Computed values

[r²SCAN] magnesium zinc selenide MgZn7Se8 (F-43m), Cr in an interstitial position (Cr_i), alloy with ordered site occupancies: QTAIM charge of the Cr atom with the defect in the +2 charge state = 1.10 e, QTAIM charge of the Cr atom with the defect in the +1 charge state = 0.78 e